DFT results

| Crystal | Symmetry | System | Theory | Remark | Result |
|---|---|---|---|---|---|
| chromium copper arsenide (CrCu₅As) | P4/mmm | - | DFT (PBEsol) | not the ground state | DOS within ~0.2 eV of EF 0.571 states/eV per atom; DOS spin polarization near EF 7.29 %; largest local spin magnetic moment μ_spin 3.243 μ_B; MAE per unit volume (positive for easy-axis anisotropy) -0.143 MJ/m³; orbital part of the moment on the most strongly magnetic element -0.018 μ_B |
| SrBaZrVO6 | F-43m | - | r2SCAN meta-GGA | - | formation energy -3.31 eV per atom |
| ordered Al₃Te₃.₅Se₀.₅ | Pm | at a pressure of 1.5 GPa | BEEF-vdW | doubtful: the average over energy may be far from the value at the Fermi level itself, and can even change the other way | DOS within ~0.4 eV of EF 0.199 states/eV per atom |
| SrAu₃Ga intermetallic | P4/nmm | - | HSE06 hybrid DFT | - | formation energy -0.55 eV per atom |
| Li3ClI2 | Imm2 | - | PET-MAD-S 1.6 (machine-learned potential) | - | V/N 28.1 Å3/atom |
| In3Al2N2As3 | Imm2 | - | r2SCAN meta-GGA | - | D_calc 5.335 g/cc; average nearest-neighbor distance 2.321 Å; unit cell dimension a 3.847 Å; cell parameter along the b axis 3.947 Å; unit cell dimension c 26.70 Å; average nearest-neighbor distance at the 4-coordinate N site 2.193 Å |
| NpSO₅ | - | free-standing 2D crystal | MACE-MPA-0+D3(BJ) (machine-learned potential) | - | formation energy -2.08 eV per atom |
| scandium tin selenide (Sc₂SnSe) | Cmcm | - | PET-MAD-S 1.6 (machine-learned potential) | - | formation energy -1.24 eV per atom |
| FeNi₅ intermetallic | P6̄2m | - | r2SCAN meta-GGA | - | speed of sound (shear waves, polycrystal) 3.146 km/s; Debye temperature from elastic constants 475.6 K |
| ordered Hf₃Co₂Si₁.₅Ge₁.₅ | Amm2 | - | HSE06 hybrid DFT | doubtful: it includes the strain energy of another functional's geometry | formation energy -0.64 eV per atom |
| ordered Hf₀.₇₅Zr₀.₂₅O₂ | Cc | - | SevenNet-0+D3(BJ) (machine-learned potential) | - | formation energy -3.51 eV per atom |
| CsOsF6 | R-3m | - | AM05 | - | largest local spin magnetic moment μ_spin 1.955 μ_B |